{"compound": "melt-quenched amorphous InGaZnO4 (quench rate 270 K/ps)", "system": "In atom (neighbours O at 2.07, 2.08, 2.09, 2.14 and 2.26 Å; nearest metal Zn at 2.95 Å), quenched structure 2, no defects", "method": "DFT-r2SCAN", "remark": "not checked against measurements; a learned potential made the glass", "initial-state In 1s binding-energy shift (relative to its element's mean in the defect-free film) [eV]": -0.08}